First-principles data

* SiHCl3 adsorbed on the PF3-precovered (2.6 nm⁻²), Ni/Si-terminated NiSi(111) surface, 1.16 nm² cell: rev-vdW-DF2 net Bader charge of the adsorbate 0.01 e, ΔWF on adsorption -0.20 eV, upper end of the adsorbate's harmonic vibrational spectrum 2237 cm⁻¹
* single Au adatom on 1L-MoSe2: PBEsol (remark: the same calculation in r2SCAN+rVV10 missed its lab check on metal adatoms) adatom binding energy relative to the free atom (negative = bound) -1.106 eV
* GaAs (No. 216), As vacancy at the As core of the vacancy-type Frank partial dislocation, Burgers vector 1/3⟨111⟩, line along ⟨110⟩, fault plane (111), lowest core structure found, one defect per 16.0 Å of line: HSE06 on r2SCAN geometries (remark: the same calculation in r2SCAN missed its lab check in Si; includes the potential of a charged line, which depends on the cell; may include the metastable core's own relaxation) dislocation binding energy of the defect with charge +1, positive if attractive 2.92 eV, dislocation binding energy of the defect with charge -1, positive if attractive 2.84 eV
* amorphous indium gallium zinc oxide with an atomic ratio of In:Ga:Zn = 2:3:1, Ga atom (bonded to 4 O at 1.83 to 1.86 Å) (the highest in coupling of 3 such), defect-free, quenched sample 7: r2SCAN (remark: such values missed their lab check; a learned potential made the glass; the sign means little, as η is near 1) C_Q(⁷¹Ga) 15.4 MHz, asymmetry ηQ of the quadrupole coupling tensor 0.96
* amorphous In-Ga oxide (In:Ga = 2:1), O atom (bonded to 3 In and 1 Ga; 2.78 Å from the defect) at an O vacancy (charge 0; the missing O was bonded to 1 In and 2 Ga; nearest metals Ga at 1.5 Å, In at 2.1 Å, Ga at 2.1 Å, In at 3.0 Å and In at 3.5 Å): HSE06 on r2SCAN geometries (remark: such values missed their lab check; a learned potential made the glass) ¹⁷O quadrupole coupling constant (C_Q) 2.37 MHz
* hydrogen-terminated germanium (111) with one Ge-H bond per top-layer atom, etch step (*Ge)3GeH + Br2(g) → (*Ge)3GeBr + HBr(g) (Br2 replacing H), 1.25 nm² cell: HSE06-D3(BJ)//r2SCAN+rVV10 (remark: its k-points omit Γ, so the gap may be too wide) computed band gap of the thin slab before the reaction step, including surface states 1.82 eV, E_HOMO (slab, before reaction, vs. vacuum) -4.88 eV, lowest unoccupied level of the slab relative to the vacuum level before reaction -3.06 eV, computed post-step slab gap (thin slab, incl. surface states, free of gaseous products) 1.82 eV, highest occupied orbital energy ε_HOMO of the slab relative to E_vac (post-step, any volatile product removed) -5.16 eV, lowest unoccupied energy level of the slab relative to vacuum after the reaction step and removal of any gaseous product -3.34 eV
* In-Zn-O in the amorphous phase (In:Zn at. ratio 1:5), O atom (bonded to 2 In and 2 Zn; 2.73 Å from the defect) at an O vacancy (charge +2; the missing O was bonded to 1 In and 3 Zn; nearest metals Zn at 2.2 Å, In at 2.3 Å, Zn at 2.3 Å, Zn at 2.5 Å and Zn at 3.3 Å): r2SCAN (remark: such values missed their lab check; a learned potential made the glass) ¹⁷O quadrupole coupling constant (C_Q) 2.76 MHz, asymmetry ηQ of the quadrupole coupling tensor 0.34
* the reaction Pt(CH3)3(Cp)* → Pt(CH2)(CH3)2(Cp)* + H* on Si-terminated PtSi(011) (axes b < a < c) precovered with 17.7 Pt per nm², 1.58 nm² cell: RPBE//rev-vdW-DF2 (remark: the barrier may be far too high, as the path may not begin at the reactant's lowest pose) transition-state energy referenced to the vapor-phase reactant 0.57 eV
* the reaction Hf(cyclo[CCHCHCHCH])Cl3* → HfCl3* + cyclo[CCHCHCHCH]* on Hf/N-terminated HfN(100): rev-vdW-DF2 (remark: this method puts whole depositions too far uphill) ΔrE for separately adsorbed species 1.50 eV
* elementary step NH3* → NH2* + H* on EtCp-covered Ir(211) (1.6 EtCp nm⁻²), 1.82 nm² cell: RPBE//rev-vdW-DF2 (remark: not checked against measurements) ΔrE for separately adsorbed species -0.68 eV
* 4H-SiC (P63mc), N on C's site next to Si on C's site, 4H polytype, charge +1, on the C site with 4 Si at 1.89 Å and the C site with 4 Si at 1.88 to 1.90 Å, atom: C with 4 Si at 1.88 to 1.91 Å, 3.0 Å from the defect: HSE06 ΔSCF on r2SCAN geometries (remark: such values missed their lab check) C 1s XPS chemical shift vs. the equivalent site in the defect-free crystal 0.58 eV, C 1s core-level shift with respect to the site-averaged pristine bulk value 0.60 eV
* α-cristobalite SiO2(101) surface with 4.9 single silanol groups per nm², band of the bend of OH bonded to Hf and Si (mixed with the Si-O stretch of OH bonded to Si; one mode per cell) at the reacting site before the step O-Hf(OMe)3* → O-HfH(OMe)2* + H2C=O (earlier: Hf(OMe)4 monomer binds at O-H and loses OMe as MeOH), 1.6 nm² cell: r2SCAN+rVV10 (remark: not checked against measurements) per-cell infrared absorption intensity for light polarized normal to the surface 86 km/mol